Calculated properties

Compound; Space group; Functional; Remark; Result
In0.5625Ga0.4375As/In0.125Al0.1875Ga0.6875As0.4375Sb0.5625 heterojunction on InP(001); -; HSE06+SOC; -; "ΔEc (In0.125Al0.1875Ga0.6875As0.4375Sb0.5625 relative to In0.5625Ga0.4375As) 0.647 eV; ΔEv (In0.5625Ga0.4375As relative to In0.125Al0.1875Ga0.6875As0.4375Sb0.5625) -0.401 eV; theoretical Eg(In0.5625Ga0.4375As) 0.601 eV; theoretical Eg(In0.125Al0.1875Ga0.6875As0.4375Sb0.5625) 0.846 eV"
hexagonal Ti(10-11)/cubic BaSnO3(110) stack, coincidence cell 3; -; r2SCAN+rVV10 with HSE06 band edges; this method failed a lab check: a barrier's change between two metals on one substrate; "ΦBn -0.916 eV; ΦBp 3.50 eV"
cubic YP(100)/cubic In2O3(110); -; r2SCAN+rVV10; -; "shortest nearest-neighbor distance across the interface 2.16 Å; interface dipole (ID) -0.232 eV"
cubic RbBr(110)/rhombohedral RbLaSe2(10-14) junction; -; r2SCAN+rVV10 with HSE06 band edges; -; "ΔEv (RbBr relative to RbLaSe2) -1.68 eV; ΔEc (RbBr relative to RbLaSe2) 0.811 eV"
R-3m Bi4Se3(0001) on Pm-3m LaSn3(111); -; r2SCAN+rVV10; -; "W_sep 0.675 J/m^2; shortest nearest-neighbor distance across the interface 2.86 Å; work function difference (Bi4Se3 minus LaSn3) 1.65 eV"
trigonal Mg2ZrN2; P-3m1, trigonal; vdW-DF-cx; -; volume per atom 13.6 Å^3/atom
monoclinic HfTa3Ni3Al5; Cm, monoclinic; DFT-r2SCAN; -; bulk modulus B 179 GPa
hexagonal Ti(0001)/orthorhombic CsPbBr3(010) stack; -; r2SCAN+rVV10 with HSE06 band edges; this method failed a lab check: a barrier's change between two metals on one substrate; ΦBp 0.991 eV
Fm-3m Ag(100) on P-3m1 Mg3Sb2(10-11); -; r2SCAN+rVV10 with HSE06 band edges; this method failed a lab check: a barrier's change between two metals on one substrate; "ΦBn 0.0933 eV; ΦBp 0.424 eV"
orthorhombic Cu3Sn(100)/trigonal Te(10-10) stack; -; r2SCAN+rVV10 with HSE06 band edges; this method failed a lab check: a barrier's change between two metals on one substrate; "ΦBn 0.281 eV; ΦBp 0.130 eV"
half-Heusler LiZnN(100)/rhombohedral SrZrN2(10-14) junction; -; r2SCAN+rVV10 with HSE06 band edges; -; "ΔEv (LiZnN relative to SrZrN2) 0.890 eV; ΔEc (LiZnN relative to SrZrN2) 1.64 eV"
double-layer TaMnTe3; -; r2SCAN+rVV10; this method failed a lab check: work of separation; work of separation W_sep 0.326 J/m^2